{"compound": "amorphous InGaZnO4 (cooled at 270 K/ps)", "system": "Zn atom (bonded to 5 O; 3.55 Å from the defect) at interstitial H (charge +1; as a hydroxyl; nearest metals Ga at 2.3 Å, In at 2.5 Å, Ga at 2.5 Å, Zn at 2.6 Å and Ga at 2.7 Å)", "method": "LAK on r2SCAN geometries", "remark": "such values missed their lab check; a learned potential made the glass; the sign means little, as η is near 1", "C_Q (e²qQ/h) of ⁶⁷Zn [MHz]": -19.2}